Pd (space group Fm-3m) | LAK (remark: doubtful) | density of states within about 0.4 eV of the Fermi energy: 1.513 states/eV per atom
CaGe2 (space group P63mc), (10-10) surface, 3.5 Å film | PBEsol | surface energy σ: 0.88 J/m²